Computed values

zinc blende BeTe, +1.5% biaxial strain in the (111) plane, other dimensions held
functional: GLLB-SC
calculated band-gap energy: 3.2 eV
experimental value: unstrained BeTe (F-43m): band gap 2.8 eV (indirect)

orthorhombic AlAsO$_{4}$ (Cmmm)
functional: HSE06 hybrid DFT
m$_{e}$*: 0.33 mₑ

tetragonal ZnAt$_{2}$ (P4$_{2}$/nmc)
functional: r²SCAN+D3(BJ)
frequency of the lowest Γ-point optical mode (negative values denote imaginary frequencies): 19.79 1/cm

tetragonal Ca$_{4}$ZnO$_{5}$ (I4)
functional: vdW-DF-cx
remark: doubtful
hole effective mass (harmonic mean over directions): 1.098 mₑ

Pt2Te2SeS (Pm)
functional: PET-OMat-S (machine-learned potential)
remark: without LO-TO splitting
highest phonon wavenumber at q = 0 (without LO–TO splitting): 252 1/cm

NiLa3O (Pm-3m)
functional: HSE06 hybrid DFT
V/N: 24 Å³/atom

tetragonal Ta$_{3}$NbV$_{2}$C$_{6}$ (P4mm)
functional: HSE06 hybrid DFT
calculated band-gap energy: 0.0 eV

monoclinic InAl$_{2}$P$_{2}$Sb (Cm), +2.4% uniaxial strain along [100]
functional: r2SCAN meta-GGA
remark: without LO-TO splitting
highest phonon wavenumber at q = 0 (without LO–TO splitting): 419 1/cm

RbRhS2 (R-3m)
functional: PET-MAD-S 1.6 (machine-learned potential)
ΔE$_{f}$: -0.9 eV atom⁻¹

orthorhombic Ba$_{2}$CaZn (Cmm2)
functional: r2SCAN meta-GGA
V/N: 43 Å³/atom

trigonal Ta$_{2}$Ti$_{3}$C$_{2}$N$_{3}$ (P3m1)
functional: SevenNet-l3i5 (machine-learned potential)
ΔE$_{f}$: -1.0 eV atom⁻¹

CuAu-type AgInS$_{2}$
functional: r²SCAN+SOC
ΔE$_{f}$: -0.6 eV atom⁻¹

orthorhombic GaO (Immm)
functional: GAM
calculated minimum direct band gap: 1.343 eV

rhombohedral Ni$_{3}$AgAu$_{2}$In$_{6}$ (R-3), +3% biaxial strain in the (0001) plane
functional: PET-MAD-S 1.6 (machine-learned potential)
remark: without LO-TO splitting
highest phonon wavenumber at q = 0 (without LO–TO splitting): 225 1/cm

monoclinic La$_{2}$Al$_{2}$S (C2/m)
functional: HISS
calculated band-gap energy: 0.0 eV

purple plague (AuAl$_{2}$), -1% biaxial strain in the (111) plane
functional: r2SCAN meta-GGA
frequency of the lowest Γ-point optical mode (negative values denote imaginary frequencies): 232.5 1/cm

Cu2ZnHfS4 (I-42m), +1.6% biaxial strain in the (001) plane
functional: PET-MAD-S 1.6+D3(BJ) (machine-learned potential)
V/N: 19 Å³/atom

hexagonal TiCoSi (P6$_{3}$mc)
functional: LAK
calculated band-gap energy: 0.0 eV

InAl3P2As2 (Cm)
functional: GAM
calculated minimum direct band gap: 1.829 eV

tetragonal HfTa$_{2}$W$_{3}$C$_{6}$ (P4/mmm)
functional: DFT (PBEsol)
B$_{0}$: 350 GPa

trigonal BaCa$_{2}$SrTaNbO$_{9}$ (P3m1)
functional: DFT (PBEsol)
average high-frequency dielectric constant: 3.949
isotropically averaged refractive index n(λ → ∞): 1.987
birefringence (n$_{e}$ − n$_{o}$): -0.188

scheelite-type YVO$_{4}$, -3% biaxial strain in the (100) plane
functional: HSE06+BSE
E$_{b}$^exc of the direct-exciton ground state: 0.853 eV
first bright exciton energy E$_{X}$: 3.680 eV
real part of the complex refractive index at 589 nm with excitonic effects: 2.305
experimental value: unstrained YVO4 (I41/amd): refractive index 1.97 (at 800 nm)

monoclinic Li$_{2}$CdThTe$_{4}$ (P2/m)
functional: DFT (PBEsol)
ΔE$_{f}$: -0.9 eV atom⁻¹

monoclinic Cu$_{4}$Hg$_{2}$SiGeS$_{8}$ (Pm), -0.5% uniaxial strain along [100]
functional: HSE06 hybrid DFT
first-shell Hg bond distance (max.): 2.589 Å
strain averaged over the two transverse directions: 0.124 %